Mg<sub>2</sub>PtZn in P4/mmm, No. 123 / SevenNet-l3i5 (machine-learned potential) (remark: doubtful: it relaxed to a cell whose proportions differ from the given one's by over 8%) / bulk modulus K: 85 GPa
Zr<sub>4</sub>S<sub>7</sub>Se in R3m, No. 160 / DFT (PBE) / bulk modulus K: 39 GPa